Computed values

formula & symmetry & functional & remark & computed band gap [eV] \\
\hline
Ca5In2As & I4/mcm & r²SCAN & - & 0.00 \\
BaC4O4 & I4/mcm & HSE & - & 4.15 \\
K$_{2}$ErBiSe$_{4}$ & P2/m, monoclinic & HSE & 4f levels left out & 2.48 \\
Na2Ag2ThSe4 & C2/m & r²SCAN+rVV10 & - & 1.46 \\